Calculated properties

[PET-MAD-S 1.6 (machine-learned potential)] BaSr2Nb3O9 (space group P4/mmm): cell volume per atom = 13 A^3/atom
[SevenNet-0 (machine-learned potential)] ScInN2 (space group No. 12), applied [001]–[010] shear of +2.25%: energy difference ΔE with respect to the unstrained lattice = 1.698 meV/atom, stress in shear = 1.973 GPa